compound, system, functional, remark, result
pristine am-HfO₂ surface, "surface Hf atom (bonded to 5 O, and to O of the adsorbate; 1.7 Å below the adsorbate-free surface's top heavy atom) beside reacted acetic acid (split into C2H3O2 (on Hf) and H (on O)), adsorbed at a surface density of 0.84 × 10¹⁴ per cm²", HSE06 ΔSCF on r2SCAN+rVV10 geometries, "its lab check passed, but had no case like this; one small patch, and a learned potential made the glass; other products may be lower; less sure for a transition metal in a compound", binding energy offset of the hafnium 4f7/2 photoemission peak from the substrate's own peak 0.27 eV
a-SiO₂ capped with 2.1 trimethylsiloxy and 2.1 OH groups per nm², "Hf atom (bonded to 4 Br, and to 2 O of the surface) of intact adsorbed HfBr4, adsorbed at a surface density of 0.69 × 10¹⁴ per cm²", HSE06 ΔSCF on r2SCAN+rVV10 geometries, "not checked against measurements; one small patch, and a learned potential made the glass; the surface is metastable, as it has a lower form; less sure for a transition metal in a compound", E_B(Hf 4f7/2) − E_B(Hf 4f7/2 of Hf bonded to 4 Br in gas-phase HfBr₄) -1.88 eV